* gas-phase protolysis Hf(N(CH3)2)3Cp + HI → Hf(N(CH3)2)3I + CpH: r2SCAN-D4//ωB97X-D3(BJ) (remark: the same calculation in ωB97M-V missed its lab check on activation energies; a far lower saddle may exist) activation enthalpy at 298 K (from separated reactants, singlet path) 93.3 kJ/mol
* amorphous phase of In-Ga-Zn-O with 5:1:6 cation stoichiometry, O atom (of a hydroxyl; neighbours Zn at 2.05 Å (which has 4 O), In at 2.18 Å (6 O), In at 2.22 Å (5 O); H at 1.020 Å; 1.02 Å from the defect) at interstitial H (charge +1; as a hydroxyl; nearest metals Zn at 2.2 Å, In at 2.5 Å, Zn at 2.5 Å, In at 2.5 Å and In at 2.6 Å): LAK ΔSCF on r2SCAN geometries (remark: a learned potential made the glass; without the cell's charged background, about 0.2 eV higher per unit of positive charge) core-level O 1s binding-energy shift (relative to its element's mean in the defect-free film) 0.99 eV